Simulation summary

An In atom (neighbours O at 2.14, 2.15, 2.20, 2.20, 2.35 and 2.59 Å; nearest metal Ga at 3.00 Å; 5.25 Å from the defect) at an O vacancy (charge +1; the missing O was bonded to 2 Ga and 1 Zn; nearest metals Ga at 1.7 Å, Ga at 1.8 Å, Zn at 3.3 Å, Ga at 3.9 Å and In at 3.9 Å) in low-density a-InGaZnO₄ (ρ = 5.24 g/cm³) was studied in r²SCAN (remark: a learned potential made the glass; this form is never the stable one in HSE06), where its N_s↑ − N_s↓ in the atom's PAW sphere equals 0.001 electrons, its p-projected spin density integrated over the atomic PAW sphere equals 0.001 electrons and its net spin of d character in the atom's projector augmented-wave sphere equals 0.001 electrons.